| Formula | Space group | Theory | Bulk modulus [GPa] |
|---|---|---|---|
| Ba2Ca2O2SeTe | P3m1 | SevenNet-0 (machine-learned potential) | 42 |
| tetragonal V2CuGa | P4/mmm | HISS | 181 |
| IrAl7 | Pmmm | PET-OMAD-S (machine-learned potential) | 106 |
| In5AlP6 | P3m1 | PET-OMAD-S (machine-learned potential) | 66 |
| orthorhombic PtAg5 | Cmmm | r2SCAN meta-GGA | 123 |
| tetragonal LiBaScP2 | I-4m2 | MACE-MPA-0 (machine-learned potential) | 50 |
| trigonal KAgPtF6 | P312 | DFT (PBEsol) | 23 |
| cubic Be2Zn | Fd-3m | DFT-LDA | 129 |
| rhombohedral ZrV2C2 | R-3m | SevenNet-0 (machine-learned potential) | 188 |
| tetragonal Au2HgSnTe4 | I-42m | MACE-MPA-0 (machine-learned potential) | 39 |
| cubic NbTa2Mo | Fm-3m | DFT (PBEsol) | 219 |
| tetragonal LiSrAs | P4/nmm | DFT-LDA | 48 |
| orthorhombic TaMoSi | Ima2 | PET-MAD-S 1.6 (machine-learned potential) | 195 |
| tetragonal Ca10CuAg | I4/mmm | PET-OMAD-S (machine-learned potential) | 22 |
| tetragonal ordered Sc0.875Ga0.125N | I4/mmm | DFT (PBEsol) | 211 |
| tetragonal InB3N4 | P-4m2 | HSE06 hybrid DFT | 306 |